indium zinc oxide (amorphous, 5 In per 1 Zn), In atom (bonded to 5 O at 2.07 to 2.49 Å), defect-free, quenched sample 6; r2SCAN with semicore states (remark: such values missed their lab check, which had only other elements; a learned potential made the glass); ¹¹⁵In NMR quadrupolar coupling parameter C_Q: 235 MHz